Calculated properties

We ran DD-RSH-CAM with spin-orbit coupling on tetragonal BeCu₂SiTe₄ (I4̄) and found that its calculated band gap is 1.26 eV.
We ran HSE06 on monoclinic N₂RaTi (P2₁/c) and found that its calculated lowest direct bandgap is 2.58 eV and its calculated band gap including spin-orbit coupling is 2.58 eV.
When hexagonal AlP (P6₃) is calculated with r2SCAN, the volume is 21.2 Å³/atom.
We ran r2SCAN on cubic CdPdSb (F4̄3m) and found that its net magnetic moment μ is 0.00 μB/atom.
We ran r2SCAN on the (110) surface plane of tetragonal AlCo₂Nb₂Sb (P4̄m2) (no spin) (remark: may be polar) and found that its surface energy γ is 2.44 J m⁻².
We ran r2SCAN+rVV10 on cristobalite O₂Si (P4₁2₁2) and found that its net magnetic moment μ is 0.00 μB/atom.
We ran r2SCAN on hexagonal H₁₂Ho₃LaO₁₂ (P6̄) and found that its volume is 8.9 Å³/atom.
We ran PBEsol on triclinic Cs₂MgS₃ (P1̄) and found that its net magnetic moment μ is 0.00 μB/atom.
We ran r2SCAN on monoclinic O₈SrTiV₂ (C2/m) and found that its ΔE_f is -2.97 eV per atom.
When GdPaO4 (R-3m) is calculated with r2SCAN, the site magnetic moment (max.) is 6.89 μB, the J_s is 0.00 T and the energetic preference for ferromagnetism over the lowest-lying alternative ordering is -1.1 meV per magnetic atom.
We ran PBEsol on cubic Ca₃OZn (Pm3̄m) and found that its ΔE_f is -1.25 eV per atom.
We ran a fit to the RPA's screening (on r2SCAN's bands) on Pb3Zr2TiO12 (Pc) and found that its screening wave vector is 1.38 Å⁻¹.
When rhombohedral Cu₄Mo₃Nb₄Se₁₄ (R3̄) is calculated with r2SCAN+rVV10, the volume is 19.1 Å³/atom.
When tetragonal Al₅As₅Be₂Te₅Zn₃ (P4̄) is calculated with HSE06, the calculated band gap including spin-orbit coupling is 2.21 eV.
When AgO (P21/c) is calculated with HSE06, the calculated band gap is 0.87 eV. When AgO (P21/c) is measured, the band gap is 0.7 eV (monoclinic).
When the (130) surface of Cu3Se2S (Cmcm) is calculated with r2SCAN, the E_vac − E_F is 5.42 eV.
When tetragonal Ge₂Pd₂Th (I4/mmm) is calculated with r2SCAN, the density is 10.35 g cm⁻³, the E_hull (compound itself excluded from the hull) is -49 meV/atom, the atomisation energy per atom is 5.22 eV per atom and the N(E_F) is 0.42 per eV per atom.
When trigonal As₂Ga₈In₄O₂₃ (P321) is calculated with r2SCAN+rVV10, the B_0 is 133 GPa.
When tetragonal Cd₂Ni (I4/mcm) is calculated with PBEsol, the ΔE_f is -0.01 eV per atom.
When Ti2PSe2 (P63/mmc) is calculated with r2SCAN, the modulus of rigidity (G) is 26 GPa and the tensile modulus is 64 GPa.
We ran r2SCAN+rVV10 on rhombohedral Bi₃LaNiSSrY₂ (R3m) and found that its net magnetic moment μ is 0.00 μB/atom.
When the (001) surface plane of tetragonal AgTiV₄ (P4/nmm) is calculated with r2SCAN, the surface energy γ is 0.97 J m⁻².
When the (101̄1) surface plane of rhombohedral Au₆Bi₄FeHgSb₁₂ (R3̄) is calculated with r2SCAN (remark: perhaps lowered by a distortion), the surface energy γ is 0.47 J m⁻².
When the (001) surface plane of monoclinic Ge₃K₂S₁₂Sc₁₀Y₂ (C2/m) is calculated with r2SCAN, the E_vac − E_F is 0.73 eV.
When tetragonal GaScY (I4/mmm) is calculated with r2SCAN, the net magnetic moment μ is 0.00 μB/atom.
When willemite-type GeO₄Zn₂ is calculated with HSE06, the calculated lowest direct bandgap is 4.07 eV. Measurements on it find a band gap of 4.6 eV (willemite).
We ran r2SCAN on the (100) surface plane of monoclinic Be₃CdSe₄ (P2₁) and found that its surface energy γ is 0.41 J m⁻².
When the (010) surface plane of monoclinic In₆Ni₁₂TaTe₁₂ (P2₁/m) (no spin) is calculated with r2SCAN+rVV10, the surface energy γ is 0.70 J m⁻².
We ran HSE06 on NaGdI4 (P2/m) and found that its calculated band gap is 3.40 eV.
When triclinic Al₃As₅CdPb (P1) is calculated with r2SCAN+rVV10, the density is 5.13 g cm⁻³, the E_hull (compound itself excluded from the hull) is 55 meV/atom and the atomisation energy per atom is 3.46 eV per atom.
When La2NiBi (Pnma) is calculated with r2SCAN+rVV10, the calculated band gap is 0.00 eV.
When the (10-11) surface of NiAl6TiO12 (R-3) is calculated with r2SCAN, the surface energy γ is 1.67 J m⁻².